| crystal | symmetry | case | functional | remark | defect formation energy [eV] |
|---|---|---|---|---|---|
| Al₈Cu₃Ru | Pm3̄m, cubic | Al_Cu×, 24-atom supercell, referenced to the pure elements | hybrid DFT (HSE06) | doubtful: it includes the strain energy of another functional's geometry | 0.83 |
| Ca3Pd7Ag2 | C2/m | neutral Pd-on-Ca antisite (16-fold site), 36-atom cell, from the pure elements | PET-OMat-S (machine-learned potential) | - | 2.36 |
| Lu₅Si₃ | P6₃/mcm, hexagonal | V_Si×, Lu-rich environment, 32 atoms per supercell | hybrid DFT (HSE06) | doubtful: it includes the strain energy of another functional's geometry | 1.20 |
| Al₄CuIrRu₂ | P4/mmm, tetragonal | Cu_Ru× (site 2 of 2), 32-atom supercell, referenced to the pure elements | MACE-MPA-0 (machine-learned potential) | - | 1.28 |